DFT results

Compound	System	Theory	Remark	Result
Cl-terminated Si(100)-(2×1) (one Cl per dimer atom)	etch step (*Si)2(*SiCl)SiCl + H2O(g) → (*Si)2(*SiCl)Si(OH) + HCl(g) (H2O replacing Cl), computational cell spanning 1.18 nm² in the surface plane	transition-state theory on RPBE//r2SCAN+rVV10	r2SCAN+rVV10 missed its lab check on barriers	log base 10 of the number of barrier crossings per second per open site from the gas at 25 °C and 1 Torr -19.8; log base 10 of the number of barrier crossings per second per open site from the gas at 250 °C and 1 Torr -10.5; log base 10 of the number of barrier crossings per second per open site from the gas at 600 °C and 1 Torr -5.5
a-SiO2 surface at a coverage of 4.1 Si-CH3 nm⁻²	etch step (*O)3Si(CH3) + HF(g) → (*O)2SiF(CH3) + *OH (HF breaking the Si-O back bond), four-coordinate Si site, Si-O = 1.61/1.64/1.66 Å and Si-C = 1.84 Å in the initial state, 1.66 Å bond dissociates, 1.45 nm² periodic cell	transition-state theory on r2SCAN+rVV10	this method missed its lab check on barriers; may include the release of crowding strain; one patch of a glass that a learned potential made; one site of one small amorphous model	log base 10 of the number of barrier crossings per second per open site from the gas at 25 °C and 1 Torr -10.2; log base 10 of the number of barrier crossings per second per open site from the gas at 250 °C and 1 Torr -4.7; log base 10 of the number of barrier crossings per second per open site from the gas at 600 °C and 1 Torr -1.7; log10 of the rate constant in s⁻¹ for reaction from the adsorbed state at 25 °C -7.5; log10 of the rate constant in s⁻¹ for reaction from the adsorbed state at 250 °C 0.8; log10 of the rate constant in s⁻¹ for reaction from the adsorbed state at 600 °C 5.2
Si0.5Ge0.5(100)-(2×1), with one F on each dimer atom	etch step (*Si)GeF3 + HF(g) → *SiH + GeF4(g) (HF breaking the last Ge-Si back bond; once the site has reacted with 2 F2), at a site where one Ge atom starts bonded to F at 1.70, F at 1.74, F at 1.75, Si at 2.38 Å, 1.22 nm² cell	transition-state theory on rev-vdW-DF2//r2SCAN+rVV10	r2SCAN+rVV10 missed its lab check on barriers; one random arrangement of the alloy	log10 of the rate in s⁻¹ at which a free site reacts over the barrier with the gas at 1 Torr, 25 °C -24.4; log10 of the rate in s⁻¹ at which a free site reacts over the barrier with the gas at 1 Torr, 250 °C -12.8; log10 of the rate in s⁻¹ at which a free site reacts over the barrier with the gas at 1 Torr, 600 °C -6.5; log10 of the rate constant (s⁻¹) from the adsorbed state at 25 °C -18.3; log10 of the rate constant (s⁻¹) from the adsorbed state at 250 °C -5.1